Computed values

| formula | system | functional | remark | result |
|---|---|---|---|---|
| F-covered α-cristobalite SiO₂(101), 4.9 F per nm² | etch step (*O)SiF3 + Cl(g) → *O• + SiClF3(g) (Cl• breaking the last Si-O back bond, from the Si side; once the site has reacted with 2 HF), cell area 1.63 nm² | transition-state theory on HSE06-D3(BJ)//r2SCAN+rVV10 with a ωB97M-V cluster correction | r2SCAN+rVV10 missed its lab check on barriers; semilocal DFT tends to lower or remove radicals' barriers; without the halogen atom's spin-orbit coupling | log10 of the rate of crossing the barrier in s⁻¹ (from the gas at 1 Torr, per free site, 25 °C) -22.5; log10 of the rate of crossing the barrier in s⁻¹ (from the gas at 1 Torr, per free site, 250 °C) -11.1; log10 of the rate of crossing the barrier in s⁻¹ (from the gas at 1 Torr, per free site, 600 °C) -4.9 |
| Ge(001)-(2×1):F | reaction H2(g) + F* → H* + HF(g) (exchange with a surface group; the two bonds swap partners) at a surface Ge atom, surface supercell of 2.56 nm² | transition-state theory on rev-vdW-DF2//r2SCAN+rVV10 | not checked against measurements | log10 of the rate of crossing the barrier in s⁻¹ (from the gas at 1 Torr, per free site, 300 °C) -7.9; log10 of the rate of crossing the barrier in s⁻¹ (from the gas at 1 Torr, per free site, 400 °C) -6.1; log10 of the rate of crossing the barrier in s⁻¹ (from the gas at 1 Torr, per free site, 500 °C) -4.8 |